Task: estimate the transition-state theory on optB88-vdW//r²SCAN+rVV10 result for the reaction HfCp2Me2 → Hf(C5H5)2Me* + Me* (HfCp2Me2 = bis(cyclopentadienyl)dimethylhafnium) at a full inhibitor layer of 3-hexyne (bound by hexyne → C6H9* + ½ H2; 2.7 per nm²) on bare Cu(111) (1.48 nm² cell, gas at 10 Pa) (remark: not checked against measurements; from a constrained structure, not a true saddle; the inhibitors move aside, over an unknown barrier; with estimated vibrations).
Answer: Arrhenius activation energy of the surface reaction starting from the adsorbed state at 250 °C 1.57 eV, log10(k/s⁻¹) from the adsorbed state at 250 °C -3.1 and lg(rf / s⁻¹) per site, reverse reaction excluded, T = 250 °C -10.7

Task: estimate the transition-state theory on rev-vdW-DF2//r²SCAN+rVV10 result for the reaction O-H* + Ir(MeCp)(chd) → O-Ir(chd)* + MeCpH (Ir(MeCp)(chd) = (1,3-cyclohexadiene)(methylcyclopentadienyl)iridium) at a full inhibitor layer of (dimethylamino)trimethylsilane (bound by SiMe3(NMe2) + H* → SiC3H9* + C2H7N; 0.7 per nm²) on methylated a-SiO2 representing SiOCH, with surface densities of 2.8 nm⁻² for Si-CH3 and 1.4 nm⁻² for OH (1.45 nm² cell, gas at 10 Pa) (remark: not checked against measurements; one patch of a glass that a learned potential made; the slab may have a lower form; with estimated vibrations).
Answer: Arrhenius activation energy of the surface reaction starting from the adsorbed state at 250 °C 1.72 eV, log10(k/s⁻¹) from the adsorbed state at 250 °C -3.3, log10 of the rate constant of the reverse reaction in s⁻¹ at 250 °C 7.9, activation energy from the local Arrhenius slope for gaseous product desorption at 250 °C 1.03 eV, lg(k_des/s⁻¹) for gaseous product desorption, T = 250 °C 8.4 and lg of the reactive collision probability at the surface at 250 °C -16.8

Task: estimate the transition-state theory on rev-vdW-DF2//r²SCAN+rVV10 result for the reaction RuCpEt(CO)2 → Ru(C5H5)(CO)2* + Et* (RuCpEt(CO)2 = dicarbonyl(cyclopentadienyl)(ethyl)ruthenium) at a full inhibitor layer of acetylacetone (enol) (bound by Hacac → C5H7O2* + ½ H2; 3.4 per nm²), less one molecule per cell, on pristine (100) surface of TiN (1.78 nm² cell, gas at 10 Pa) (remark: not checked against measurements; its electronic state is in doubt; with estimated vibrations).
Answer: Arrhenius activation energy of the surface reaction starting from the adsorbed state at 250 °C 1.20 eV, log10(k/s⁻¹) from the adsorbed state at 250 °C 2.2, log10 of the rate constant of the reverse reaction in s⁻¹ at 250 °C 0.8 and lg(rf / s⁻¹) per site, reverse reaction excluded, T = 250 °C -9.5

Task: estimate the transition-state theory on optB88-vdW//r²SCAN+rVV10 result for the reaction CHO2* + H2 → HCOOH + H* at a full inhibitor layer of HCOOH (bound by HCOOH → CHO2* + ½ H2; 7.4 per nm²) on bare W(110) (1.48 nm² cell, gas at 10 Pa) (remark: r2SCAN+rVV10 missed its lab check on layers' densities and losses; a higher saddle may lie on the way).
Answer: Arrhenius activation energy of the surface reaction starting from the adsorbed state at 250 °C 0.99 eV, log10(k/s⁻¹) from the adsorbed state at 250 °C 2.1, log10 of the rate constant of the reverse reaction in s⁻¹ at 250 °C 12.9 and lg of the reactive collision probability at the surface at 250 °C -16.7

Q: What does transition-state theory on ωB97M-V//r²SCAN+rVV10 give for the reaction [C8H17O3P]H* + HfCl4 → [C8H17O3P]HfCl3* + HCl at a full inhibitor layer of octylphosphonic acid (bound by OctPO3H2 + NH2* → PC8H18O3* + NH3; 4.3 per nm²) on amorphous Si3N4 with 4.3 NH2 and 4.3 NH per nm² (1.16 nm² cell, gas at 10 Pa) (remark: not checked against measurements; from a constrained structure, not a true saddle; its edge-sharing tetrahedra may be unusually reactive; one patch of a glass that a learned potential made; the slab has a lower form; the top may be a constrained point on the way into the layer; with estimated vibrations)?
A: The Arrhenius activation energy of the surface reaction starting from the adsorbed state at 250 °C is 1.19 eV, the log10(k/s⁻¹) from the adsorbed state at 250 °C is -0.3 and the lg of the reactive collision probability at the surface at 250 °C is -12.6.

Task: estimate the transition-state theory on r²SCAN+rVV10 result for the reaction WF5* + H2 → WHF4* + HF on amorphous HfO2 (6.7 OH per nm²) that has undergone O-H* + WF6 → O-WF5* + HF (1.19 nm² cell, gas at 10 Pa) (remark: not checked against measurements; one patch of a glass that a learned potential made; the precursor's own reaction is doubtful).
Answer: Arrhenius activation energy of the surface reaction starting from the adsorbed state at 250 °C 1.61 eV, lg(A/s⁻¹) for the forward reaction of the adsorbed reactant, T = 250 °C 10.6, log10(k/s⁻¹) from the adsorbed state at 250 °C -5.0, log10 of the rate constant of the reverse reaction in s⁻¹ at 250 °C 1.8, activation energy from the local Arrhenius slope for gaseous product desorption at 250 °C 0.41 eV and log₁₀ of the Arrhenius prefactor for desorption of the gaseous reaction product, in s⁻¹, at 250 °C 15.5

Task: estimate the transition-state theory on optB88-vdW//r²SCAN+rVV10 result for the reaction Ru(acac)2(CO)2 → Ru(acac)2(CO)* + CO* (Ru(acac)2(CO)2 = bis(acetylacetonato)dicarbonylruthenium) at a full inhibitor layer of acetic acid (bound by AcOH → C2H3O2* + ½ H2; 7.6 per nm²), less one molecule per cell, on pristine Ru(0001) (1.57 nm² cell, gas at 10 Pa) (remark: not checked against measurements; a higher saddle may lie on the way; from a constrained structure, not a true saddle; the inhibitors move aside, over an unknown barrier; the top may be a constrained point on the way into the layer; with estimated vibrations).
Answer: Arrhenius activation energy of the surface reaction starting from the adsorbed state at 250 °C 2.17 eV, log10(k/s⁻¹) from the adsorbed state at 250 °C -9.5, log10 of the rate constant of the reverse reaction in s⁻¹ at 250 °C 7.2 and lg(rf / s⁻¹) per site, reverse reaction excluded, T = 250 °C -14.7

Task: estimate the transition-state theory on rev-vdW-DF2//r²SCAN+rVV10 result for the reaction [C4H11O3Si]H* + MoCl5 → [C4H11O3Si]MoCl4* + HCl at a full inhibitor layer of butyltrihydroxysilane (bound by Si(nBu)(OH)3 → SiC4H11O3* + ½ H2; 5.2 per nm²) on pristine Mo(110) (1.54 nm² cell, gas at 10 Pa) (remark: not checked against measurements; an unconfirmed saddle; each molecule is taken to wait as the bound ion; the adsorbed precursor is ionized, so this holds only at about one per cell; the reference layer relaxed to a lower form; with estimated vibrations).
Answer: Arrhenius activation energy of the surface reaction starting from the adsorbed state at 400 °C 1.69 eV and log10(k/s⁻¹) from the adsorbed state at 400 °C -0.6

Task: estimate the transition-state theory on HSE06-D3(BJ)//r²SCAN+rVV10 result for the reaction O-H* + MoO2(acac)2 → O-MoO2(acac)* + Hacac (MoO2(acac)2 = bis(acetylacetonato)dioxomolybdenum) on hydroxylated monoclinic ZrO2(-111), with 4.5 bridging OH per nm² (1.33 nm² cell, gas at 10 Pa) (remark: r2SCAN+rVV10 missed its lab check on sticking probabilities; includes a rearrangement of the surface; with estimated vibrations).
Answer: Arrhenius activation energy of the surface reaction starting from the adsorbed state at 250 °C 0.83 eV and log10(k/s⁻¹) from the adsorbed state at 250 °C 6.3

Q: What does transition-state theory on optB88-vdW//r²SCAN+rVV10 give for the reaction MoCl5 → MoCl4* + Cl* at a full inhibitor layer of 3-hexyne (bound by hexyne + H* → C6H11*; 2.8 per nm²), less one molecule per cell, on wurtzite CoO(0001) with 5.7 bridging OH per nm² (a model of cobalt's native oxide) (1.40 nm² cell, gas at 10 Pa) (remark: not checked against measurements; this method nearly closes the oxide's gap; with estimated vibrations)?
A: The Arrhenius activation energy of the surface reaction starting from the adsorbed state at 400 °C is 0.09 eV, the log10(k/s⁻¹) from the adsorbed state at 400 °C is 12.5 and the lg(rf / s⁻¹) per site, reverse reaction excluded, T = 400 °C is 4.1.

Q: What does transition-state theory on optB88-vdW//r²SCAN+rVV10 give for the reaction MoH2(C5H5)* + H2 → MoH3(C5H5)* + H* (with that H on an atom that held the fragment) on amorphous WO3 with 4.1 OH per nm² (a model of tungsten's native oxide), carrying the product of O-H* + MoCp2H2 → O-MoH2(C5H5)* + CpH (1.46 nm² cell, gas at 10 Pa) (remark: not checked against measurements; a higher saddle may lie on the way; an unconfirmed saddle; one patch of a glass that a learned potential made)?
A: The Arrhenius activation energy of the surface reaction starting from the adsorbed state at 250 °C is 0.90 eV, the log10(k/s⁻¹) from the adsorbed state at 250 °C is 2.1 and the lg(rf / s⁻¹) per site, reverse reaction excluded, T = 250 °C is -5.9.

Q: What does transition-state theory on r²SCAN+rVV10 give for the reaction [C6H5N]H* + Hf(NMe2)4 → [C6H5N]Hf(NMe2)3* + HNMe2 (Hf(NMe2)4 = tetrakis(dimethylamido)hafnium) at a full inhibitor layer of aniline (bound by aniline + OH* → C6H6N* + H2O; 3.3 per nm²), less one molecule per cell, on La2O3(0001) (hexagonal, hydroxylated, 10.0 OH/nm²) (1.20 nm² cell, gas at 10 Pa) (remark: not checked against measurements; the slab has a lower form; the surface has many forms, and lower ones may exist; with estimated vibrations)?
A: The Arrhenius activation energy of the surface reaction starting from the adsorbed state at 250 °C is 1.08 eV, the lg(A/s⁻¹) for the forward reaction of the adsorbed reactant, T = 250 °C is 10.7, the log10(k/s⁻¹) from the adsorbed state at 250 °C is 0.2 and the lg of the reactive collision probability at the surface at 250 °C is -11.5.

Q: What does transition-state theory on r²SCAN+rVV10 give for the reaction MoO2Br* + H2 → MoHO2* + HBr on amorphous MoO3 with 4.1 OH per nm² (a model of molybdenum's native oxide), carrying the product of O-H* + MoO2Br2 → O-MoO2Br* + HBr (1.46 nm² cell, gas at 10 Pa) (remark: not checked against measurements; one patch of a glass that a learned potential made; the precursor's own reaction is doubtful)?
A: The Arrhenius activation energy of the surface reaction starting from the adsorbed state at 250 °C is 1.21 eV, the lg(A/s⁻¹) for the forward reaction of the adsorbed reactant, T = 250 °C is 9.5, the log10(k/s⁻¹) from the adsorbed state at 250 °C is -2.2, the log10 of the rate constant of the reverse reaction in s⁻¹ at 250 °C is 10.5, the activation energy from the local Arrhenius slope for gaseous product desorption at 250 °C is 0.28 eV and the log₁₀ of the Arrhenius prefactor for desorption of the gaseous reaction product, in s⁻¹, at 250 °C is 14.8.

Task: estimate the transition-state theory on HSE06-D3(BJ)//r²SCAN+rVV10 result for the reaction [C6H6N]* + HfCl4 → Cl* + [C6H6N]HfCl3 at a full inhibitor layer of aniline (bound by aniline → C6H6N* + H*; 2.7 per nm²) on pristine amorphous Al2O3 (1.11 nm² cell, gas at 10 Pa) (remark: not checked against measurements; from a constrained structure, not a true saddle; one patch of a glass that a learned potential made; the products lie above the transition state; with estimated vibrations).
Answer: Arrhenius activation energy of the surface reaction starting from the adsorbed state at 250 °C 0.80 eV, log10(k/s⁻¹) from the adsorbed state at 250 °C 5.4 and lg of the reactive collision probability at the surface at 250 °C -2.1

Task: estimate the transition-state theory on r²SCAN+rVV10 result for the reaction CCTBA → C12H9Co2O6* + H* (by C-H scission; CCTBA = dicobalt hexacarbonyl tert-butylacetylene) on pristine Co(0001) (1.47 nm² cell, gas at 10 Pa) (remark: this method missed its lab check on sticking probabilities; with estimated vibrations).
Answer: Arrhenius activation energy of the surface reaction starting from the adsorbed state at 250 °C 0.33 eV, lg(A/s⁻¹) for the forward reaction of the adsorbed reactant, T = 250 °C 13.0, log10(k/s⁻¹) from the adsorbed state at 250 °C 9.8, log10 of the rate constant of the reverse reaction in s⁻¹ at 250 °C 3.6 and lg of the reactive collision probability at the surface at 250 °C 0.0

Task: estimate the transition-state theory on HSE06-D3(BJ)//r²SCAN+rVV10 result for the reaction Si-H* + MoOCl4 → Si-Cl* + MoHOCl3 on Si(100)-(2×1) with two H per dimer, one on each dimer atom (1.18 nm² cell, gas at 10 Pa) (remark: r2SCAN+rVV10 missed its lab check on sticking probabilities; an electron probably moves on adsorption; its electronic state is in doubt).
Answer: Arrhenius activation energy of the surface reaction starting from the adsorbed state at 250 °C 0.72 eV and log10(k/s⁻¹) from the adsorbed state at 250 °C 5.3